PBEsol predicts that RbLiWO4 (I-4) (-3.6% uniaxial strain parallel to [001]) has a computed E_gap of 5.1 eV.

PET-MAD-S 1.6 (machine-learned potential) predicts that Tl2SrSnTe4 (I-42m) (remark: without LO-TO splitting) has a highest phonon wavenumber at q = 0 (without LO–TO splitting) of 176 1/cm.

GW (G0W0@r2SCAN) predicts that diphosphorus trisulfide (Pnma) has a computed minimum direct band gap of 1.426 eV.

LDA gives TiV2Ir (P4_2/mmc) an enthalpy of formation of -0.5 eV per atom.